Simulation summary

When a CsCl-type GaRh(210) slab is calculated with r2SCAN+rVV10, the workfunction is 4.66 eV. We ran DFT-r2SCAN on a PTiV(112) slab (Pnma, orthorhombic) and found that its workfunction is 4.05 eV. We ran DFT-r2SCAN on an AsCePd5(10-11) slab (R-3, rhombohedral) and found that its workfunction is 4.12 eV. We ran DFT-r2SCAN on a Hf5N6Ti(131) slab (C2/m, monoclinic) and found that its workfunction is 2.17 eV. When a Ca7Ga3N2(100) slab (Cmmm, orthorhombic) is calculated with r2SCAN+rVV10, the workfunction is 2.81 eV. We ran DFT-r2SCAN on the (01-12) surface of Pd2Pt (P-3m1) and found that its workfunction is 5.09 eV. We ran r2SCAN+rVV10 on the (123) surface of Ca3Ni2Ga9 (Immm) (no spin) and found that its workfunction is 3.89 eV. We ran r2SCAN+rVV10 on the (11-1) surface of Sc5O6 (C2/m) and found that its workfunction is 3.04 eV. We ran DFT-r2SCAN on an AlPd3(110) slab (Pm-3m, cubic) and found that its workfunction is 4.49 eV. We ran DFT-r2SCAN on a LiPt(0001) slab (P-6m2, hexagonal) and found that its workfunction is 2.63 eV. We ran r2SCAN+rVV10 on a Bi3CuLa5(0001) slab (P6_3/mcm, hexagonal) and found that its workfunction is 2.67 eV. We ran DFT-r2SCAN on the (110) surface of ScPt7 (Fm-3m) and found that its workfunction is 4.97 eV. We ran r2SCAN+rVV10 on a Bi2GaSe4(0001) slab (R-3m, rhombohedral) and found that its workfunction is 5.06 eV. We ran DFT-r2SCAN on an ErPt5(21-31) slab (P6/mmm, hexagonal) and found that its workfunction is 4.98 eV. We ran RPBE on the (110) surface of PtAg2Se (Cmcm) and found that its workfunction is 4.04 eV. When an Ag5IrSc6(132) slab (Cmmm, orthorhombic) is calculated with DFT-r2SCAN, the workfunction is 3.60 eV. We ran DFT-PBEsol on a N2Ti5(31-1) slab (C2/c, monoclinic) and found that its workfunction is 3.14 eV. We ran DFT-r2SCAN on a N4O2Ti9(11-22) slab (P-3c1, trigonal) and found that its workfunction is 3.66 eV. When the (10-16) surface of MgNi2Sb (P63/mmc) (no spin) is calculated with DFT-r2SCAN, the workfunction is 4.00 eV. We ran DFT-r2SCAN on the (012) surface of Ta2NiAs (P21/m) (no spin) and found that its workfunction is 4.32 eV. We ran DFT-r2SCAN on an Al6IrPr(102) slab (P4/mmm, tetragonal) and found that its workfunction is 4.37 eV. We ran DFT-r2SCAN on an ordered NiSn0.25Ge0.75(012) slab (P2_1/m, monoclinic) (NSP calculation) and found that its workfunction is 4.62 eV. When an Al2AuTi(101) slab (P4/mmm, tetragonal) is calculated with r2SCAN+rVV10, the workfunction is 4.32 eV. When a GePd4(010) slab (P-1, triclinic) is calculated with DFT-r2SCAN, the workfunction is 4.91 eV. We ran DFT-r2SCAN on a Cu2Mo3Se4(110) slab (P-1, triclinic) and found that its workfunction is 5.13 eV. We ran DFT-r2SCAN on an Al6CoGa2(0001) slab (P-62m, hexagonal) (NSP calculation) and found that its workfunction is 4.22 eV. When a Ca2IrLa(010) slab (Cmcm, orthorhombic) is calculated with r2SCAN+rVV10, the workfunction is 2.92 eV. We ran DFT-r2SCAN on a MoSn2(10-10) slab (P6_222, hexagonal) and found that its workfunction is 4.32 eV. We ran DFT-r2SCAN on the (10-11) surface of Ni2PdSi4 (R-3m) (no spin) and found that its workfunction is 4.87 eV. Experiment gives Te (P3121) a work function of 4.8 eV (approximate value). When a tellurium(100) slab (Pm-3m, cubic) is calculated with r2SCAN+D4, the workfunction is 4.73 eV. When a FeTaTe2(100) slab (P2_1/c, monoclinic) is calculated with r2SCAN+rVV10, the workfunction is 4.37 eV. We ran DFT-r2SCAN on a CuTi2(110) slab (I4/mmm, tetragonal) and found that its workfunction is 4.01 eV.